Within r²SCAN, a Zn atom (bonded to 4 O; 3.74 Å from the defect) at interstitial H (charge -1; as H on metal; nearest metals Ga at 1.6 Å, Zn at 2.4 Å, Ga at 3.0 Å, Ga at 3.2 Å and Zn at 3.3 Å) in amorphous gallium zinc oxide with an atomic Ga:Zn ratio of 1:1 (remark: such values missed their lab check; a learned potential made the glass; usually not the lowest form at this charge) is found to have a quadrupole coupling C_Q of ⁶⁷Zn of 24.9 MHz and a field-gradient asymmetry η of 0.45.

A Zn atom (bonded to 4 O at 1.95 to 2.27 Å) in amorphous indium zinc oxide with an atomic In:Zn ratio of 1:1 (defect-free, melt-quenched sample 4) was studied in r²SCAN (remark: such values missed their lab check; a learned potential made the glass), where its quadrupole coupling C_Q of ⁶⁷Zn equals 27.1 MHz and its field-gradient asymmetry η equals 0.42.

A Zn atom (bonded to 4 O; 3.99 Å from the defect) at an O vacancy (charge +2; the missing O was bonded to 1 Ga and 2 Zn; nearest metals Zn at 2.0 Å, Zn at 2.0 Å, Ga at 2.6 Å, Ga at 2.9 Å and In at 3.7 Å) in a-InGaZnO4 was studied in HSE06 on r²SCAN geometries (remark: such values missed their lab check; a learned potential made the glass; includes a lasting rearrangement of the glass), where its quadrupole coupling C_Q of ⁶⁷Zn equals -17.4 MHz.

A Zn atom (bonded to 4 O; 2.90 Å from the defect) at interstitial H (charge -1; as H on metal; nearest metals Zn at 1.7 Å, In at 2.0 Å, Ga at 2.9 Å, Zn at 2.9 Å and Zn at 3.2 Å) in amorphous InGaZnO_x (In/Ga/Zn molar ratio 3/1/2) was studied in r²SCAN (remark: such values missed their lab check; a learned potential made the glass; usually not the lowest form at this charge), where its quadrupole coupling C_Q of ⁶⁷Zn equals -19.7 MHz and its field-gradient asymmetry η equals 0.86.

A Zn atom (bonded to 4 O at 1.88 to 2.17 Å) in amorphous InGaZnO_x (In/Ga/Zn molar ratio 1/1/2) (defect-free, melt-quenched sample 3) was studied in HSE06 on r²SCAN geometries (remark: such values missed their lab check; a learned potential made the glass), where its quadrupole coupling C_Q of ⁶⁷Zn equals 31.1 MHz.

A Zn atom (bonded to 5 O; 2.73 Å from the defect) at interstitial H (charge +1; as a hydroxyl; nearest metals Zn at 2.4 Å, Zn at 2.4 Å, Zn at 2.6 Å, Zn at 2.7 Å and Zn at 2.7 Å) in amorphous indium zinc oxide with an atomic In:Zn ratio of 1:5 was studied in HSE06 on r²SCAN geometries (remark: such values missed their lab check; a learned potential made the glass), where its quadrupole coupling C_Q of ⁶⁷Zn equals 16.3 MHz.

A Zn atom (bonded to 4 O at 1.87 to 2.10 Å) in amorphous InGaZnO_x (In/Ga/Zn molar ratio 2/1/1) (defect-free, melt-quenched sample 5) was studied in r²SCAN with semicore states (remark: such values missed their lab check; a learned potential made the glass), where its quadrupole coupling C_Q of ⁶⁷Zn equals -21.7 MHz.

Within LAK on r²SCAN geometries, a Zn atom (bonded to 3 O; to 4 O without the defect; 2.36 Å from the defect) at an O vacancy holding one H (charge -1; as H on metal; the missing O was bonded to 1 In, 1 Ga and 1 Zn; nearest metals Ga at 2.1 Å, Zn at 2.3 Å, Zn at 3.1 Å, In at 3.4 Å and Zn at 3.5 Å) in amorphous InGaZnO_x (In/Ga/Zn molar ratio 1/3/6) (remark: such values missed their lab check; a learned potential made the glass; it may ionize in a larger cell; metals trap two of the electrons, and in HSE06 such forms are almost never as stable as charge +1) is found to have a quadrupole coupling C_Q of ⁶⁷Zn of 49.2 MHz.

A Zn atom (bonded to 3 O; to 4 O without the defect; 3.90 Å from the defect) at an O vacancy (charge 0; the missing O was bonded to 4 Zn; nearest metals Zn at 1.5 Å, Zn at 1.6 Å, Zn at 2.3 Å, Zn at 2.4 Å and Zn at 3.6 Å) in amorphous gallium zinc oxide with an atomic Ga:Zn ratio of 1:5 was studied in LAK on r²SCAN geometries (remark: such values missed their lab check; a learned potential made the glass), where its quadrupole coupling C_Q of ⁶⁷Zn equals 46.0 MHz.

A Zn atom (bonded to 4 O; 3.97 Å from the defect) at an O vacancy (charge 0; the missing O was bonded to 1 In, 1 Ga and 1 Zn; nearest metals Ga at 1.6 Å, Zn at 1.6 Å, In at 2.0 Å, In at 3.5 Å and Ga at 3.6 Å) in amorphous InGaZnO_x (In/Ga/Zn molar ratio 2/1/2) was studied in LAK on r²SCAN geometries (remark: such values missed their lab check; a learned potential made the glass), where its quadrupole coupling C_Q of ⁶⁷Zn equals 15.5 MHz.

Within r²SCAN, a Zn atom (bonded to 4 O and 1 H; to 5 O without the defect; 1.80 Å from the defect) at an O vacancy holding one H (charge -1; as H on metal; the missing O was bonded to 1 In and 2 Zn; nearest metals Zn at 1.9 Å, Zn at 2.2 Å, In at 2.4 Å, In at 2.8 Å and Zn at 3.1 Å) in amorphous InGaZnO_x (In/Ga/Zn molar ratio 2/1/3) (remark: such values missed their lab check; a learned potential made the glass; it may ionize in a larger cell; metals trap two of the electrons, and in HSE06 such forms are almost never as stable as charge +1) is found to have a quadrupole coupling C_Q of ⁶⁷Zn of -21.5 MHz and a field-gradient asymmetry η of 0.75.

Within r²SCAN, a Zn atom (neighbours O at 1.93, 1.97 and 1.99 Å; H at 1.60 Å; nearest metal In at 2.82 Å; 1.6 Å from the defect) at interstitial H (charge -1; as H on metal; nearest metals Zn at 1.6 Å, In at 2.0 Å, Zn at 2.3 Å, Zn at 2.8 Å and In at 3.3 Å) in amorphous indium zinc oxide with an atomic In:Zn ratio of 1:2 (remark: such values missed their lab check; a learned potential made the glass; usually not the lowest form at this charge) is found to have a quadrupole coupling C_Q of ⁶⁷Zn of 16.0 MHz and a field-gradient asymmetry η of 0.89.